Calculated properties

formula & space group & functional & remark & ΔH$_{f}$ [eV atom⁻¹] \\
\hline
V$_{2}$Zr$_{2}$B$_{3}$ & C2/m & N12 & doubtful: it includes the strain energy of another functional's geometry & -0.43 \\